First-principles data

| Formula | Space group | Case | Method | Remark | Dipolar hyperfine coupling constant of ¹⁸¹Ta (T in A∥ = a_iso + 2T) [MHz] |
|---|---|---|---|---|---|
| polar orthorhombic hafnia | Pca21, no. 29 | complex of an aluminum-for-hafnium substitution and a tantalum-for-hafnium substitution, charge -1, spin 1/2, about C1 symmetry, nucleus: Ta with 7 O at 1.97 to 2.33 Å, part of the defect and with the most spin | DFT-HSE06 | transition-metal guests' couplings missed their lab check; the electron may be partly the host's own; the orbital term is left out, and may be large; the isotropic part lacks core polarization; in a test radical the isotropic part was over 25% off the all-electron value | -78.3 |